When an O atom (bonded to 1 In, 1 Ga and 2 Zn; 2.95 Å from the defect) at interstitial H (charge -1; as H on metal; nearest metals Ga at 1.6 Å, Zn at 2.0 Å, Zn at 2.1 Å, Zn at 3.2 Å and Zn at 3.3 Å) in amorphous oxide with a metal composition of In:Ga:Zn = 1:3:6 is calculated with HSE06 on r²SCAN geometries (remark: such values missed their lab check; a learned potential made the glass; usually not the lowest form at this charge), the electric quadrupole coupling constant C_Q of the O-17 nucleus is -3.38 MHz.
When an O atom (bonded to 1 Ga and 3 Zn at 1.81 to 2.09 Å) in amorphous InGaZnO4 (cooled at 3 K/ps) (defect-free, quenched sample 2) is calculated with LAK on r²SCAN geometries (remark: such values missed their lab check; a learned potential made the glass; the sign means little, as η is near 1), the electric quadrupole coupling constant C_Q of the O-17 nucleus is 3.00 MHz.
When an O atom (bonded to 2 In and 1 Ga; to 1 In and 2 Ga without the defect; 2.77 Å from the defect) at an O vacancy holding one H (charge -1; as H on metal; the missing O was bonded to 3 In and 1 Ga; nearest metals In at 2.1 Å, Ga at 2.2 Å, In at 2.5 Å, In at 2.7 Å and In at 3.7 Å) in a-InGaO (In:Ga = 3:1) is calculated with DFT (r2SCAN) (remark: such values missed their lab check; a learned potential made the glass; it may ionize in a larger cell; metals trap two of the electrons, and in HSE06 such forms are almost never as stable as charge +1), the electric quadrupole coupling constant C_Q of the O-17 nucleus is 3.32 MHz and the electric field gradient asymmetry parameter is 0.38.
When an O atom (bonded to 4 Ga; to 3 Ga without the defect; 3.32 Å from the defect) at an O vacancy (charge +2; the missing O was bonded to 3 Ga; nearest metals Ga at 2.2 Å, Ga at 2.3 Å, Ga at 2.7 Å, Ga at 3.3 Å and Ga at 3.8 Å) in Ga2O3 in the amorphous state is calculated with DFT (r2SCAN) (remark: such values missed their lab check; a learned potential made the glass), the electric quadrupole coupling constant C_Q of the O-17 nucleus is 1.86 MHz and the electric field gradient asymmetry parameter is 0.83.